First-principles data

| Compound | Space group | Theory | Remark | Formation energy [eV per atom] |
|---|---|---|---|---|
| tetragonal Sr-Au-Ag compound Sr₂AuAg | No. 123 | TM | - | -0.34 |
| tetragonal AlB₄N₅ | No. 119 | DFT (LDA) | doubtful: it includes the strain energy of another functional's geometry | -1.48 |
| monoclinic zirconium titanium palladium silicide Zr₂TiPdSi₄ | No. 6 | rMS-RPBEl | doubtful: it includes the strain energy of another functional's geometry | -0.64 |
| orthorhombic Sr-Zn-Hg-Al compound SrZnHgAl₂ | No. 63 | MS-B86bl | - | -0.35 |
| monoclinic In₂Ga₂PSbAs₂ | No. 6 | MS0 | - | -0.23 |
| orthorhombic W-Rh compound WRh | No. 51 | DFT-HSE06 | doubtful: it includes the strain energy of another functional's geometry | -0.19 |
| rhombohedral magnesium cadmium zinc sulfide MgCdZn₂S₄ | No. 160 | DFT-PBEsol | - | -0.91 |
| tetragonal silver telluride Ag₃Te₂ | No. 99 | SCAN | - | -0.04 |
| monoclinic cesium gallium selenide CsGaSe₂ | No. 15 | r2SCAN+D4 | - | -1.14 |
| Mg2ZnCd3O6 | P1 | DFT (LDA) | doubtful: it includes the strain energy of another functional's geometry | -1.86 |
| Cu2CdPbTe4 | I-42m | AM05 | doubtful: it includes the strain energy of another functional's geometry | -0.03 |
| orthorhombic In₅Sb₃Te₃ | No. 25 | DFT-r2SCAN | - | -0.33 |